DFT results

Pd2TiZr [P4/mmm] by GGA-PBEsol → electronic density of states near the Fermi level (within about 0.2 eV) 0.938 states/eV per atom, ⟨v_F⟩ 3.710 10⁵ m/s
Ba4O8SnW [P4/mmm] by WC → electronic density of states near the Fermi level (within about 0.4 eV) 0.223 states/eV per atom
AlMnPt2 [Cmmm] by HSE (remark: not the ground state) → electronic density of states near the Fermi level (within about 0.2 eV) 0.186 states/eV per atom, spin polarization near the Fermi level 10.82 %, highest spin magnetic moment among all atomic sites 4.302 μ_B
AsC2OZr4 [R-3m] by SevenNet-l3i5 (machine-learned potential) → bulk modulus B 191 GPa
CuSn2 [Fm-3m] by HSE12s → calculated bandgap 0.00 eV
GeHf2O8Sn [Pmmm] by vdW-DF-cx (remark: doubtful: it includes the strain energy of another functional's geometry) → total energy with respect to the Immm-ordered phase 14.62 meV atom⁻¹
Bi2Cl8S2Zn3 [C2/m] by r2SCAN+D3(BJ) → crystallographic density D_x 4.505 g cm⁻³, average nearest-neighbor distance ⟨d_NN⟩ 2.535 Å, unit cell dimension a 12.35 Å, lattice parameter b 7.204 Å, unit-cell edge length c 8.985 Å, ∠(a, c) of the conventional cell 117.5 degrees
SeS (selenium monosulfide) [P1], (001)-plane biaxial strain: +1% by PBEsol+D3(BJ) (remark: doubtful) → directionally averaged hole effective mass (harmonic mean) 0.834 m₀
Hf3NbCN2 [Imm2] by rSCAN (remark: doubtful: it includes the strain energy of another functional's geometry) → enthalpy of formation -1.35 eV atom⁻¹
KU2Te6 [Immm] by DFT-LDA → net spin moment 0.40 μ_B/atom
Cl6NbRb2 [Fm-3m], at the lattice parameters of Rb2NbBr6 by DFT-LDA → calculated bandgap 0.00 eV
thoreaulite (O6SnTa2), +2% [010] uniaxial strain by HSE → calculated bandgap 3.15 eV